Simulation summary

According to r²SCAN, glide on (112) with slip vector 1/2[111̄] in cubic V [#229] (remark: not checked against measurements) has a greatest restoring stress (relaxed only along the normal) of 10.91 GPa.